DFT results

Formula  System  Method  Remark  C 1s BE (vs. E_vac of the adsorbate-free surface, one-point calibration to experiment) [eV]
amorphous SiO2 with 4.1 OH groups/nm²  C atom (in C4H10AlO; bonded to 3 H and Al) of reacted AlMe2(OiPr) (split into C4H10AlO (on O) and CH3 (on Si)), coverage 0.69 per nm²  HSE06 ΔSCF on r2SCAN+rVV10 geometries  its lab check passed, but had no case like this; one small patch, and a learned potential made the glass; the surface is metastable, as it has a lower form; other products may be lower  289.69